Q: What does r²SCAN give for orthorhombic LaNiIr (space group Imma, no. 74)?
A: The absorption cross section per unit volume of a small sphere in water from 400 to 700 nm is 13 μm²/μm³ and the absorption cross section per unit volume of a small sphere in water from 700 to 1350 nm is 3.2 μm²/μm³.

Task: estimate the r²SCAN result for hexagonal Y6NiAl2 (space group P-62m, no. 189).
Answer: absorption cross section per unit volume of a small sphere in water from 400 to 700 nm 20 μm²/μm³ and absorption cross section per unit volume of a small sphere in water from 700 to 1350 nm 7.0 μm²/μm³

Task: estimate the r²SCAN+rVV10 result for cubic CsHgCl3 (space group Pm-3m, no. 221).
Answer: absorption cross section per unit volume of a small sphere in water from 400 to 700 nm 3.6 μm²/μm³ and absorption cross section per unit volume of a small sphere in water from 700 to 1350 nm 0.69 μm²/μm³

Q: What does r²SCAN give for Sr2Pt4GaSb3 (space group P-4m2)?
A: The absorption cross section per unit volume of a small sphere in water from 400 to 700 nm is 26 μm²/μm³ and the absorption cross section per unit volume of a small sphere in water from 700 to 1350 nm is 7.4 μm²/μm³.

Q: What does r²SCAN give for cubic Sc6Ti7Ni16 (space group Fm-3m, no. 225)?
A: The absorption cross section per unit volume of a small sphere in water from 400 to 700 nm is 13 μm²/μm³ and the absorption cross section per unit volume of a small sphere in water from 700 to 1350 nm is 5.0 μm²/μm³.

Q: What does r²SCAN give for tetragonal CaPtN (space group P42/mmc, no. 131)?
A: The absorption cross section per unit volume of a small sphere in water from 400 to 700 nm is 32 μm²/μm³ and the absorption cross section per unit volume of a small sphere in water from 700 to 1350 nm is 4.3 μm²/μm³.

Q: What does r²SCAN+rVV10 give for SrZrBi2 (space group R-3m)?
A: The absorption cross section per unit volume of a small sphere in water from 400 to 700 nm is 14 μm²/μm³ and the absorption cross section per unit volume of a small sphere in water from 700 to 1350 nm is 6.7 μm²/μm³.

Q: What does r²SCAN give for tetragonal Mg8Sn (space group I4/mmm, no. 139)?
A: The absorption cross section per unit volume of a small sphere in water from 400 to 700 nm is 6.4 μm²/μm³ and the absorption cross section per unit volume of a small sphere in water from 700 to 1350 nm is 1.8 μm²/μm³.